Relaxed structures from a DFT study of these cases:
- an N vacancy with added H near the interface of h-BN on monolayer MoS2
- an N vacancy near the interface of h-BN on monolayer MoS2

They can include metastable forms and reference structures, such as a clean host or a free molecule. Learned potentials proposed many of the starting structures, and made any amorphous part.

A periodic cell (B126HMo26N126S52, net moment 1 μB), relaxed in r2SCAN+rVV10:
331
Lattice="11.4384 0 0 0 19.8119 0 0 0 16.3476" pbc="T T T"
S 4.176 0.192 1.52
S 1.094 0.957 1.522
S 9.454 1.721 1.526
S 6.377 2.481 1.527
S 3.296 3.243 1.527
S 0.212 4.007 1.531
S 8.574 4.768 1.537
S 5.498 5.529 1.533
S 2.415 6.291 1.532
S 10.771 7.051 1.538
S 7.695 7.811 1.538
S 4.616 8.573 1.531
S 1.534 9.334 1.53
S 9.894 10.093 1.531
S 6.814 10.856 1.528
S 3.734 11.62 1.524
S 0.656 12.381 1.523
S 9.015 13.144 1.523
S 5.933 13.908 1.52
S 2.855 14.67 1.518
S 11.217 15.433 1.518
S 8.136 16.197 1.518
S 5.055 16.957 1.518
S 1.976 17.719 1.517
S 10.336 18.483 1.519
S 7.256 19.245 1.52
Mo 10.774 0.447 3.077
Mo 7.695 1.208 3.079
Mo 4.616 1.969 3.08
Mo 1.535 2.733 3.082
Mo 9.893 3.495 3.087
Mo 6.816 4.257 3.088
Mo 3.736 5.019 3.086
Mo 0.655 5.782 3.089
Mo 9.014 6.543 3.094
Mo 5.935 7.305 3.09
Mo 2.856 8.068 3.086
Mo 11.214 8.828 3.089
Mo 8.134 9.59 3.089
Mo 5.054 10.353 3.083
Mo 1.976 11.115 3.081
Mo 10.335 11.876 3.081
Mo 7.254 12.639 3.079
Mo 4.174 13.402 3.076
Mo 1.097 14.163 3.075
Mo 9.456 14.926 3.075
Mo 6.374 15.688 3.074
Mo 3.295 16.449 3.073
Mo 0.218 17.211 3.074
Mo 8.576 17.973 3.074
Mo 5.495 18.734 3.074
Mo 2.415 19.495 3.075
S 4.175 0.187 4.632
S 1.095 0.95 4.634
S 9.453 1.712 4.636
S 6.376 2.473 4.638
S 3.296 3.237 4.638
S 0.215 4.001 4.642
S 8.574 4.763 4.646
S 5.497 5.526 4.644
S 2.417 6.291 4.643
S 10.775 7.052 4.647
S 7.694 7.814 4.647
S 4.615 8.579 4.642
S 1.538 9.34 4.641
S 9.895 10.1 4.642
S 6.812 10.864 4.639
S 3.734 11.626 4.635
S 0.658 12.387 4.635
S 9.015 13.15 4.634
S 5.932 13.913 4.632
S 2.855 14.673 4.631
S 11.217 15.435 4.63
S 8.135 16.197 4.63
S 5.054 16.957 4.63
S 1.976 17.717 4.63
S 10.335 18.48 4.63
S 7.255 19.24 4.631
N 8.915 0.011 7.941
B 9.188 1.427 7.947
N 8.098 2.37 7.944
B 8.371 3.786 7.939
N 9.733 4.256 7.944
N 7.28 4.729 7.938
B 10.005 5.672 7.938
B 7.554 6.144 7.925
N 8.916 6.616 7.907
N 6.463 7.088 7.929
B 0.201 7.559 7.946
B 9.188 8.031 7.928
B 6.737 8.503 7.938
N 10.55 8.503 7.934
B 4.286 8.974 7.947
N 8.099 8.976 7.941
B 1.834 9.446 7.944
N 3.196 9.918 7.941
B 4.286 15.578 7.948
B 1.834 16.05 7.935
N 3.196 16.521 7.922
N 0.744 16.993 7.941
B 3.469 17.938 7.937
B 1.018 18.409 7.947
N 4.83 18.409 7.945
B 7.553 19.352 7.949
B 5.102 0.013 7.969
B 2.652 0.485 7.995
N 6.464 0.484 7.958
B 0.202 0.956 7.982
N 4.013 0.956 8.006
N 1.563 1.427 8.019
B 6.736 1.9 7.965
N 10.551 1.899 7.971
B 4.285 2.371 8.027
B 1.835 2.842 8.04
N 5.647 2.843 8
B 10.823 3.314 7.98
N 0.746 3.785 8.024
B 5.919 4.258 7.982
B 3.468 4.729 8.033
B 1.018 5.2 8.005
N 4.829 5.2 8.003
N 2.379 5.672 8.021
N 11.368 6.143 7.959
B 5.102 6.615 7.965
B 2.651 7.086 7.979
N 4.013 7.559 7.963
N 1.562 8.03 7.953
N 5.648 9.447 7.951
B 10.821 9.919 7.962
N 0.745 10.39 7.955
B 8.371 10.39 7.989
B 5.921 10.862 7.981
N 9.733 10.862 8.002
B 3.469 11.333 7.952
N 7.282 11.334 8.017
B 1.017 11.805 7.969
N 4.831 11.805 7.976
N 2.379 12.277 7.952
B 10.004 12.277 8.027
B 7.554 12.748 8.042
N 11.366 12.749 8.005
B 5.104 13.22 7.989
B 2.652 13.691 7.95
N 6.465 13.691 8.031
B 0.199 14.163 7.991
N 4.014 14.162 7.956
N 1.561 14.635 7.951
B 9.187 14.634 8.039
B 6.737 15.106 8.014
N 10.548 15.106 8.011
N 8.098 15.578 8.028
N 5.648 16.049 7.971
B 10.821 16.521 7.974
B 8.37 16.992 7.986
B 5.92 17.465 7.957
N 9.732 17.464 7.97
N 7.281 17.936 7.961
N 2.38 18.881 7.952
B 10.005 18.88 7.952
N 11.367 19.352 7.956
N 3.196 3.314 8.057
N 8.915 13.22 8.06
N 5.104 0.01 11.248
B 8.917 0.011 11.247
N 2.653 0.48 11.247
B 6.466 0.482 11.247
N 0.202 0.951 11.243
B 4.014 0.952 11.246
B 1.564 1.423 11.243
N 9.189 1.425 11.243
N 6.738 1.897 11.243
B 10.552 1.894 11.233
N 4.286 2.366 11.243
B 8.1 2.37 11.238
N 1.836 2.838 11.239
B 5.646 2.838 11.233
B 3.197 3.311 11.239
N 10.826 3.307 11.213
B 0.748 3.782 11.221
N 8.372 3.785 11.222
N 5.916 4.252 11.213
B 9.738 4.252 11.196
N 3.469 4.726 11.236
B 7.276 4.726 11.195
N 1.022 5.197 11.214
B 4.829 5.198 11.22
B 2.381 5.67 11.231
N 10.02 5.658 11.163
N 7.535 6.137 11.161
B 11.371 6.139 11.197
N 5.097 6.615 11.213
N 2.65 7.087 11.24
B 6.458 7.085 11.195
N 0.199 7.558 11.224
B 4.011 7.559 11.234
B 1.56 8.03 11.239
N 9.192 8.05 11.161
N 6.738 8.501 11.223
B 10.551 8.509 11.196
N 4.286 8.974 11.246
B 8.1 8.981 11.195
N 1.835 9.446 11.244
B 5.649 9.445 11.24
B 3.197 9.917 11.249
N 10.826 9.923 11.213
B 0.748 10.392 11.234
N 8.371 10.396 11.213
N 5.92 10.861 11.245
B 9.734 10.864 11.22
B 7.282 11.336 11.235
N 1.02 11.806 11.245
B 4.831 11.804 11.249
B 2.381 12.277 11.249
N 10.007 12.279 11.239
B 11.368 12.749 11.244
N 7.554 12.75 11.245
N 5.104 13.22 11.249
B 8.917 13.221 11.244
N 2.653 13.692 11.249
B 6.465 13.692 11.248
N 0.202 14.164 11.248
B 4.015 14.163 11.249
B 1.564 14.635 11.248
N 9.189 14.636 11.248
N 6.738 15.107 11.249
B 10.551 15.107 11.248
N 4.287 15.578 11.249
B 8.1 15.579 11.248
N 1.836 16.049 11.248
B 5.649 16.05 11.249
B 3.198 16.521 11.248
N 10.823 16.521 11.248
B 0.747 16.992 11.248
N 8.372 16.993 11.249
N 5.921 17.465 11.249
B 9.734 17.465 11.248
N 3.47 17.935 11.248
B 7.283 17.936 11.249
N 1.019 18.406 11.248
B 4.832 18.407 11.248
B 2.381 18.878 11.248
N 10.006 18.879 11.248
B 11.368 19.349 11.247
N 7.555 19.351 11.249
N 3.47 11.333 11.251
B 8.916 6.615 11.355
H 8.914 6.617 12.72
N 3.199 3.312 14.43
N 8.919 13.216 14.433
B 5.106 0.01 14.52
B 2.655 0.482 14.492
N 6.467 0.482 14.533
B 0.205 0.953 14.508
N 4.017 0.954 14.48
N 1.566 1.425 14.468
B 6.739 1.897 14.532
N 10.554 1.897 14.527
B 4.288 2.369 14.461
B 1.838 2.84 14.451
N 5.65 2.841 14.495
B 10.827 3.311 14.541
N 0.748 3.783 14.484
B 5.921 4.255 14.539
B 3.471 4.726 14.46
B 1.021 5.196 14.515
N 4.833 5.198 14.505
N 2.381 5.669 14.475
B 2.654 7.083 14.519
N 4.016 7.555 14.536
N 0.748 10.386 14.543
B 8.375 10.387 14.536
B 5.925 10.858 14.52
N 9.736 10.858 14.511
B 3.473 11.33 14.539
N 7.286 11.329 14.484
B 1.02 11.802 14.523
N 4.835 11.8 14.517
N 2.382 12.273 14.538
B 10.008 12.274 14.469
B 7.558 12.744 14.452
N 11.369 12.745 14.487
B 5.108 13.216 14.503
B 2.655 13.688 14.541
N 6.469 13.687 14.462
B 0.203 14.16 14.501
N 4.018 14.159 14.536
N 1.565 14.631 14.541
B 9.191 14.631 14.454
B 6.741 15.102 14.48
N 10.552 15.103 14.481
B 4.29 15.575 14.545
N 8.102 15.574 14.465
N 5.652 16.046 14.523
B 10.824 16.518 14.518
B 8.374 16.989 14.507
B 5.923 17.462 14.536
N 9.735 17.462 14.522
N 7.285 17.933 14.532
B 1.021 18.406 14.542
N 4.834 18.407 14.546
N 2.383 18.879 14.537
B 10.008 18.877 14.539
B 7.557 19.349 14.543
N 11.37 19.35 14.533
N 8.919 0.009 14.55
B 9.192 1.425 14.552
N 8.101 2.369 14.565
B 8.374 3.782 14.612
N 9.737 4.254 14.625
N 7.283 4.726 14.63
N 11.37 6.139 14.607
B 5.104 6.612 14.557
N 6.467 7.084 14.641
B 0.204 7.556 14.603
N 1.564 8.027 14.554
B 6.74 8.5 14.615
N 10.553 8.5 14.635
B 4.289 8.97 14.553
N 8.103 8.972 14.63
B 1.837 9.443 14.553
N 5.652 9.442 14.561
N 3.2 9.914 14.551
B 10.825 9.916 14.561
B 1.837 16.047 14.557
N 3.2 16.518 14.571
N 0.748 16.991 14.551
B 3.472 17.935 14.554
B 10.014 5.665 14.688
B 7.551 6.139 14.702
B 9.193 8.034 14.7
N 8.919 6.612 14.785

A periodic cell (B126HMo26N126S52, charge +1), relaxed in r2SCAN+rVV10:
331
Lattice="11.4384 0 0 0 19.8119 0 0 0 16.3476" pbc="T T T"
S 10.337 0.706 1.53
S 7.258 1.466 1.527
S 4.178 2.23 1.528
S 1.1 2.99 1.526
S 9.457 3.747 1.519
S 6.373 4.512 1.518
S 3.296 5.279 1.522
S 0.225 6.041 1.517
S 8.577 6.808 1.497
S 5.489 7.574 1.516
S 2.418 8.335 1.52
S 10.784 9.101 1.518
S 7.694 9.866 1.519
S 4.615 10.623 1.524
S 1.541 11.385 1.526
S 9.899 12.149 1.528
S 6.818 12.909 1.529
S 3.738 13.666 1.531
S 0.658 14.43 1.532
S 9.018 15.192 1.533
S 5.94 15.951 1.534
S 2.859 16.713 1.534
S 11.216 17.475 1.534
S 8.139 18.236 1.533
S 5.061 18.997 1.532
S 1.979 19.759 1.532
Mo 8.578 0.203 3.086
Mo 5.5 0.965 3.085
Mo 2.419 1.726 3.084
Mo 10.777 2.486 3.08
Mo 7.697 3.248 3.076
Mo 4.616 4.012 3.077
Mo 1.538 4.772 3.076
Mo 9.897 5.534 3.063
Mo 6.814 6.299 3.062
Mo 3.735 7.061 3.074
Mo 0.659 7.823 3.073
Mo 9.017 8.587 3.064
Mo 5.935 9.349 3.074
Mo 2.857 10.11 3.079
Mo 11.219 10.874 3.079
Mo 8.138 11.636 3.08
Mo 5.058 12.395 3.084
Mo 1.979 13.158 3.086
Mo 10.338 13.921 3.087
Mo 7.259 14.682 3.088
Mo 4.179 15.442 3.089
Mo 1.098 16.206 3.09
Mo 9.457 16.969 3.09
Mo 6.38 17.729 3.09
Mo 3.3 18.491 3.09
Mo 0.218 19.254 3.089
S 10.337 0.714 4.642
S 7.26 1.477 4.639
S 4.18 2.239 4.638
S 1.098 2.998 4.636
S 9.457 3.761 4.628
S 6.377 4.525 4.627
S 3.296 5.283 4.631
S 0.215 6.043 4.626
S 8.576 6.806 4.614
S 5.497 7.567 4.625
S 2.417 8.329 4.631
S 10.775 9.091 4.627
S 7.699 9.853 4.627
S 4.617 10.614 4.635
S 1.539 11.377 4.638
S 9.899 12.14 4.638
S 6.819 12.9 4.64
S 3.739 13.661 4.643
S 0.658 14.425 4.644
S 9.018 15.189 4.645
S 5.941 15.949 4.646
S 2.859 16.713 4.646
S 11.216 17.477 4.646
S 8.139 18.239 4.646
S 5.062 19.002 4.645
S 1.979 19.765 4.644
N 8.641 0.33 7.93
B 8.914 1.745 7.933
B 6.462 2.217 7.947
N 10.276 2.218 7.94
N 7.825 2.69 7.942
N 2.922 3.632 7.945
B 3.194 5.047 7.943
N 2.104 5.992 7.95
B 2.377 7.407 7.945
N 3.739 7.878 7.942
B 4.012 9.293 7.935
B 1.56 9.765 7.94
N 2.922 10.237 7.92
B 3.195 11.653 7.934
N 4.557 12.124 7.943
B 4.828 0.329 7.998
B 2.377 0.8 8.001
N 6.189 0.802 7.961
N 3.739 1.273 7.99
B 11.366 1.273 7.958
N 1.288 1.745 7.969
B 4.011 2.688 7.957
B 1.56 3.16 7.953
N 5.373 3.161 7.951
B 10.548 3.632 7.96
N 0.471 4.105 7.96
B 8.097 4.104 7.973
B 5.646 4.575 7.962
N 9.459 4.577 7.991
N 7.008 5.048 7.992
B 0.743 5.52 7.968
N 4.557 5.519 7.955
B 9.731 5.991 8.013
B 7.279 6.463 8.011
N 11.092 6.464 8.006
B 4.829 6.934 7.962
N 8.641 6.935 8.044
N 6.191 7.406 8.001
B 11.364 7.879 7.993
N 1.287 8.35 7.959
B 8.913 8.351 8.027
B 6.463 8.821 7.991
N 10.274 8.822 8.017
N 7.824 9.292 8.018
N 5.374 9.764 7.956
B 10.547 10.237 7.982
N 0.47 10.708 7.952
B 8.096 10.709 7.985
B 5.646 11.181 7.95
N 9.458 11.179 7.98
N 7.007 11.651 7.963
B 0.744 12.125 7.951
N 2.106 12.597 7.951
B 9.731 12.596 7.959
B 7.279 13.068 7.957
N 11.093 13.067 7.96
B 4.829 13.541 7.975
N 8.641 13.539 7.952
B 2.378 14.012 7.995
N 6.19 14.011 7.973
N 3.74 14.483 8.014
B 11.366 14.483 7.982
N 1.289 14.955 8.018
B 8.914 14.955 7.96
B 6.462 15.427 7.99
N 10.277 15.426 7.976
B 4.012 15.899 8.045
N 7.824 15.898 7.969
B 1.562 16.369 8.046
N 5.373 16.37 8.033
B 10.549 16.841 7.989
N 0.472 17.312 8.031
B 8.097 17.313 7.968
B 5.645 17.784 8.021
N 9.459 17.784 7.963
N 7.006 18.256 7.979
B 0.745 18.726 8.018
N 4.556 18.728 8.043
N 2.105 19.198 8.044
B 9.732 19.198 7.952
B 7.279 19.67 7.954
N 11.094 19.67 7.973
N 2.923 16.841 8.075
B 3.195 18.255 8.06
B 8.642 6.93 11.114
B 10.276 2.209 11.248
B 7.824 2.679 11.241
B 5.373 3.153 11.248
N 10.548 3.628 11.239
B 0.473 4.098 11.24
N 8.097 4.099 11.222
N 5.647 4.571 11.239
B 9.459 4.565 11.205
B 7.006 5.037 11.205
N 0.744 5.515 11.238
B 4.556 5.514 11.239
B 2.107 5.987 11.244
N 9.731 5.987 11.185
N 7.282 6.458 11.185
B 11.099 6.459 11.205
N 4.83 6.93 11.237
N 2.379 7.402 11.249
B 6.186 7.405 11.203
B 3.74 7.875 11.243
N 11.366 7.873 11.222
B 1.292 8.347 11.238
N 8.914 8.344 11.183
N 6.463 8.817 11.22
B 10.281 8.82 11.204
N 4.012 9.289 11.249
B 7.822 9.294 11.203
B 5.372 9.764 11.237
N 10.548 10.231 11.238
B 0.473 10.706 11.246
N 8.097 10.703 11.238
B 9.459 11.178 11.24
B 7.006 11.649 11.247
N 4.828 0.326 11.261
B 8.641 0.323 11.257
N 2.377 0.798 11.262
B 6.189 0.795 11.257
B 3.739 1.267 11.259
N 11.364 1.269 11.259
B 1.288 1.739 11.258
N 8.914 1.74 11.253
N 6.463 2.212 11.253
N 4.012 2.685 11.259
N 1.561 3.157 11.257
B 2.923 3.627 11.254
N 3.196 5.043 11.254
N 1.561 9.76 11.251
B 2.923 10.234 11.251
N 5.646 11.175 11.251
N 3.195 11.647 11.257
N 0.743 12.118 11.257
B 4.556 12.121 11.254
B 2.105 12.592 11.256
N 9.73 12.589 11.256
N 7.279 13.061 11.258
B 11.092 13.063 11.256
N 4.828 13.533 11.258
B 8.641 13.534 11.257
N 2.377 14.005 11.259
B 6.19 14.006 11.258
B 3.738 14.478 11.258
N 11.364 14.476 11.261
B 1.287 14.949 11.259
N 8.913 14.948 11.261
N 6.462 15.42 11.26
B 10.275 15.42 11.26
N 4.011 15.892 11.259
B 7.824 15.892 11.259
N 1.559 16.363 11.26
B 5.372 16.363 11.259
B 2.921 16.835 11.259
N 10.547 16.835 11.261
B 0.47 17.306 11.26
N 8.096 17.306 11.261
N 5.645 17.779 11.26
B 9.457 17.777 11.26
B 7.006 18.249 11.259
N 3.194 18.251 11.261
N 0.743 18.722 11.262
B 4.555 18.721 11.259
B 2.104 19.193 11.26
N 9.73 19.194 11.261
N 7.279 19.665 11.26
B 11.092 19.664 11.259
H 8.636 6.905 13.162
N 8.638 6.917 14.202
B 8.922 8.398 14.441
N 2.923 16.826 14.444
B 4.827 0.312 14.518
B 2.377 0.781 14.518
N 3.737 1.256 14.528
B 8.093 4.08 14.533
N 9.46 4.559 14.524
N 7.002 5.031 14.52
B 9.776 5.933 14.461
B 7.216 6.425 14.461
N 11.091 6.445 14.504
N 6.183 7.388 14.507
B 11.367 7.866 14.507
N 1.28 8.333 14.545
B 6.453 8.812 14.509
N 10.272 8.811 14.491
N 7.822 9.282 14.491
N 5.373 9.746 14.547
B 10.55 10.239 14.539
B 8.095 10.711 14.538
N 9.457 11.168 14.545
B 4.828 13.528 14.536
B 2.379 14 14.517
N 6.19 13.998 14.543
N 3.74 14.469 14.499
B 11.367 14.472 14.537
N 1.29 14.94 14.5
B 6.462 15.415 14.528
N 10.277 15.412 14.546
B 4.012 15.885 14.471
B 1.563 16.355 14.473
N 5.373 16.356 14.486
B 10.55 16.827 14.533
N 0.473 17.297 14.491
B 5.645 17.77 14.497
B 3.195 18.239 14.459
N 7.007 18.243 14.539
B 0.745 18.709 14.502
N 4.556 18.713 14.476
N 2.105 19.182 14.476
N 11.094 19.653 14.546
N 8.641 0.317 14.586
N 6.189 0.788 14.553
B 11.367 1.252 14.562
N 1.288 1.727 14.551
B 8.915 1.726 14.582
B 6.459 2.198 14.567
N 10.276 2.2 14.582
B 4.007 2.667 14.563
N 7.824 2.678 14.569
B 1.562 3.137 14.57
N 5.37 3.143 14.569
N 2.92 3.614 14.576
B 10.556 3.603 14.565
N 0.47 4.087 14.566
B 5.63 4.551 14.561
B 3.189 5.026 14.578
B 0.751 5.494 14.555
N 4.552 5.502 14.567
N 2.102 5.974 14.569
B 4.81 6.915 14.555
B 2.371 7.389 14.564
N 3.732 7.861 14.568
B 4.006 9.278 14.568
B 1.558 9.754 14.565
N 2.919 10.22 14.582
N 0.469 10.696 14.563
B 5.644 11.17 14.558
B 3.193 11.64 14.57
N 7.006 11.639 14.556
B 0.745 12.116 14.563
N 4.556 12.108 14.563
N 2.106 12.582 14.558
B 9.732 12.59 14.564
B 7.279 13.06 14.562
N 11.093 13.055 14.56
N 8.641 13.527 14.57
B 8.915 14.944 14.562
N 7.824 15.885 14.552
B 8.097 17.299 14.552
N 9.459 17.77 14.558
B 9.732 19.182 14.566
B 7.279 19.655 14.561

A periodic cell (B126HMo26N126S52, charge -1), relaxed in r2SCAN+rVV10:
331
Lattice="11.4384 0 0 0 19.8119 0 0 0 16.3476" pbc="T T T"
S 0.982 0.316 1.524
S 9.341 1.079 1.52
S 6.261 1.838 1.519
S 3.18 2.598 1.522
S 0.1 3.362 1.518
S 8.46 4.123 1.502
S 5.382 4.884 1.517
S 2.303 5.646 1.519
S 10.657 6.41 1.516
S 7.58 7.172 1.516
S 4.502 7.936 1.519
S 1.419 8.698 1.52
S 9.777 9.459 1.52
S 6.701 10.22 1.521
S 3.62 10.984 1.522
S 0.539 11.744 1.523
S 8.898 12.504 1.523
S 5.817 13.268 1.524
S 2.738 14.031 1.525
S 11.099 14.792 1.525
S 8.017 15.554 1.525
S 4.936 16.318 1.525
S 1.86 17.08 1.526
S 10.221 17.844 1.526
S 7.138 18.604 1.524
S 4.059 19.367 1.525
Mo 7.581 0.571 3.076
Mo 4.5 1.333 3.08
Mo 1.42 2.092 3.079
Mo 9.775 2.861 3.07
Mo 6.708 3.618 3.07
Mo 3.621 4.376 3.077
Mo 0.54 5.141 3.073
Mo 8.897 5.896 3.069
Mo 5.821 6.664 3.072
Mo 2.741 7.427 3.075
Mo 11.096 8.189 3.076
Mo 8.02 8.95 3.077
Mo 4.941 9.712 3.077
Mo 1.86 10.474 3.078
Mo 10.217 11.235 3.078
Mo 7.138 11.997 3.079
Mo 4.059 12.76 3.079
Mo 0.979 13.521 3.08
Mo 9.337 14.282 3.08
Mo 6.257 15.046 3.081
Mo 3.178 15.809 3.081
Mo 0.1 16.571 3.082
Mo 8.459 17.334 3.081
Mo 5.378 18.097 3.081
Mo 2.3 18.858 3.082
Mo 10.662 19.622 3.082
S 0.982 0.318 4.637
S 9.34 1.085 4.63
S 6.263 1.844 4.629
S 3.18 2.6 4.634
S 0.096 3.365 4.628
S 8.46 4.125 4.629
S 5.386 4.884 4.627
S 2.3 5.647 4.63
S 10.654 6.408 4.627
S 7.582 7.168 4.627
S 4.503 7.933 4.631
S 1.419 8.696 4.632
S 9.777 9.457 4.633
S 6.701 10.218 4.633
S 3.62 10.982 4.633
S 0.539 11.742 4.634
S 8.898 12.502 4.635
S 5.817 13.266 4.635
S 2.738 14.029 4.635
S 11.098 14.79 4.636
S 8.017 15.553 4.636
S 4.936 16.318 4.636
S 1.86 17.08 4.637
S 10.22 17.844 4.637
S 7.139 18.608 4.635
S 4.06 19.368 4.636
B 5.142 0.21 7.947
B 2.69 0.683 7.931
N 6.503 0.681 7.94
B 0.239 1.154 7.932
N 4.053 1.154 7.929
N 1.601 1.626 7.931
B 9.226 1.625 7.909
B 6.776 2.097 7.903
N 10.588 2.097 7.907
B 4.325 2.57 7.941
N 8.137 2.568 7.87
N 5.686 3.042 7.915
B 10.862 3.513 7.914
B 8.41 3.985 7.874
B 5.958 4.457 7.924
N 9.774 4.456 7.881
N 7.319 4.929 7.878
B 10.046 5.87 7.921
B 7.592 6.343 7.905
N 8.955 6.814 7.905
N 6.502 7.287 7.943
B 9.227 8.228 7.926
B 6.774 8.7 7.941
N 8.137 9.173 7.917
B 8.409 10.588 7.934
N 9.771 11.06 7.942
N 7.32 11.532 7.947
N 2.418 19.078 7.936
N 8.953 0.209 7.965
B 1.874 3.042 7.961
N 3.236 3.514 7.979
N 0.785 3.985 7.964
B 3.508 4.929 8.011
B 1.058 5.399 8.004
N 4.869 5.4 7.988
N 2.419 5.871 8.049
N 11.407 6.342 7.985
B 5.141 6.814 7.993
B 0.24 7.756 8
N 4.051 7.758 8.037
N 1.601 8.229 8.042
N 10.589 8.7 7.96
B 4.323 9.171 8.006
B 1.873 9.643 8.012
N 5.685 9.644 7.965
N 3.234 10.115 8.005
B 10.861 10.115 7.96
N 0.784 10.587 7.98
B 5.958 11.059 7.957
B 3.507 11.53 7.974
B 1.056 12.003 7.968
N 4.869 12.003 7.965
N 2.417 12.475 7.962
B 10.043 12.476 7.972
B 7.593 12.947 7.987
N 11.405 12.947 7.973
B 5.142 13.418 7.979
N 8.954 13.42 8.003
B 2.69 13.89 7.963
N 6.504 13.891 8.007
B 0.238 14.363 7.991
N 4.053 14.362 7.973
N 1.6 14.834 7.972
B 9.226 14.835 8.04
B 6.776 15.306 8.039
N 10.587 15.306 8.032
B 4.325 15.777 7.988
B 1.873 16.249 7.974
N 5.687 16.248 8.027
N 3.235 16.72 7.968
B 10.859 16.721 8.026
N 0.782 17.192 7.988
B 5.959 17.664 8.017
N 9.77 17.664 8.046
B 3.508 18.136 7.958
N 7.32 18.135 8.038
B 1.055 18.608 7.962
N 4.87 18.606 7.973
B 10.042 19.079 7.993
B 7.592 19.55 7.983
N 11.404 19.55 7.959
B 2.69 7.285 8.051
N 8.137 15.777 8.069
B 8.409 17.192 8.059
N 8.409 3.984 10.889
B 8.138 2.577 11.063
B 9.763 4.452 11.062
B 7.325 4.921 11.062
N 10.041 5.867 11.15
N 7.593 6.338 11.148
B 8.953 0.217 11.224
B 6.505 0.688 11.226
N 0.237 1.156 11.241
N 9.224 1.629 11.15
N 6.777 2.1 11.151
B 10.585 2.1 11.183
N 4.325 2.57 11.245
B 5.688 3.042 11.186
N 10.856 3.513 11.152
B 0.778 3.983 11.228
N 5.961 4.455 11.153
N 1.054 5.397 11.243
B 4.873 5.395 11.227
B 11.401 6.337 11.226
N 5.142 6.812 11.24
B 8.953 6.809 11.179
B 6.505 7.279 11.222
N 9.226 8.226 11.234
N 7.592 19.553 11.24
N 5.142 0.213 11.26
N 2.69 0.683 11.271
B 4.052 1.156 11.263
B 1.599 1.627 11.261
N 1.871 3.041 11.259
B 3.234 3.512 11.262
N 3.509 4.926 11.26
B 2.417 5.867 11.267
N 2.69 7.284 11.269
N 0.237 7.754 11.256
B 4.053 7.753 11.265
B 1.599 8.225 11.27
N 6.776 8.697 11.253
B 10.587 8.697 11.254
N 4.324 9.171 11.266
B 8.137 9.168 11.253
N 1.873 9.643 11.267
B 5.687 9.64 11.265
B 3.235 10.113 11.268
N 10.86 10.114 11.261
B 0.783 10.585 11.265
N 8.409 10.586 11.261
N 5.959 11.058 11.264
B 9.771 11.057 11.262
N 3.507 11.53 11.262
B 7.32 11.529 11.264
N 1.056 12.002 11.261
B 4.869 12.001 11.264
B 2.418 12.474 11.262
N 10.044 12.474 11.26
N 7.593 12.946 11.261
B 11.405 12.946 11.261
N 5.141 13.418 11.26
B 8.954 13.418 11.262
N 2.69 13.89 11.26
B 6.503 13.89 11.262
N 0.239 14.362 11.26
B 4.052 14.362 11.262
B 1.601 14.834 11.262
N 9.226 14.834 11.262
N 6.775 15.305 11.262
B 10.588 15.307 11.264
N 4.324 15.777 11.264
B 8.137 15.779 11.265
N 1.873 16.249 11.265
B 5.686 16.25 11.266
B 3.235 16.722 11.268
N 10.86 16.722 11.267
B 0.783 17.194 11.269
N 8.409 17.194 11.266
N 5.958 17.665 11.267
B 9.771 17.668 11.268
N 3.507 18.137 11.271
B 7.32 18.139 11.263
N 1.056 18.609 11.269
B 4.87 18.611 11.271
B 2.417 19.081 11.273
N 10.042 19.082 11.257
B 11.404 19.554 11.26
H 8.402 3.955 13.137
B 8.409 3.976 14.358
N 8.134 15.77 14.447
N 3.241 3.511 14.541
B 3.51 4.928 14.527
B 1.06 5.397 14.549
N 2.42 5.871 14.477
B 2.69 7.283 14.471
B 0.24 7.751 14.529
N 4.048 7.76 14.487
N 1.6 8.229 14.472
B 4.321 9.17 14.512
B 1.87 9.64 14.499
N 3.231 10.115 14.505
B 10.857 10.107 14.548
N 0.78 10.584 14.53
B 3.503 11.527 14.538
B 1.052 11.998 14.543
N 4.865 12.001 14.548
B 10.04 12.469 14.539
B 7.589 12.942 14.526
N 11.401 12.943 14.539
B 5.138 13.414 14.534
N 8.951 13.414 14.509
N 6.5 13.885 14.506
B 0.234 14.358 14.523
N 4.048 14.357 14.541
N 1.596 14.829 14.543
B 9.223 14.829 14.475
B 6.773 15.3 14.478
N 10.584 15.3 14.482
B 4.321 15.772 14.528
B 1.868 16.245 14.542
N 5.683 16.241 14.491
N 3.231 16.714 14.549
B 10.856 16.716 14.492
N 0.779 17.188 14.529
B 8.406 17.186 14.468
B 5.956 17.657 14.511
N 9.768 17.655 14.479
N 7.317 18.124 14.497
B 5.142 0.205 14.597
N 8.952 0.193 14.62
B 2.69 0.683 14.582
N 6.499 0.665 14.645
N 4.053 1.149 14.592
B 0.231 1.159 14.593
N 1.601 1.623 14.583
N 10.586 2.094 14.64
B 4.337 2.571 14.583
B 1.879 3.042 14.572
N 5.691 3.038 14.63
N 0.796 3.984 14.603
N 4.862 5.403 14.581
N 11.414 6.345 14.579
B 5.139 6.813 14.565
N 8.953 6.809 14.631
N 6.494 7.292 14.628
B 9.223 8.213 14.591
B 6.77 8.697 14.593
N 10.587 8.697 14.552
N 8.134 9.17 14.597
N 5.681 9.645 14.553
B 8.406 10.58 14.577
B 5.954 11.056 14.556
N 9.768 11.056 14.565
N 7.317 11.528 14.565
N 2.413 12.471 14.551
B 2.686 13.886 14.551
B 3.504 18.131 14.56
B 1.051 18.607 14.555
N 4.866 18.597 14.554
N 2.416 19.074 14.578
B 10.039 19.074 14.55
B 7.59 19.542 14.589
N 11.402 19.546 14.563
B 9.211 1.623 14.698
B 6.79 2.089 14.704
B 10.859 3.524 14.68
B 5.968 4.465 14.67
B 10.05 5.853 14.668
B 7.582 6.328 14.688
N 8.132 2.537 14.788
N 9.799 4.462 14.757
N 7.3 4.943 14.762
